First-principles data

Compound, Symmetry, Functional, rms vibrational amplitude of magnesium along a single axis at T = 0 K [Å], rms vibrational amplitude of silver along a single axis at T = 0 K [Å], rms vibrational amplitude of indium along a single axis at T = 0 K [Å]
InAg₂Mg, "Fm3̄m, #225", r2SCAN, 0.064, 0.050, 0.043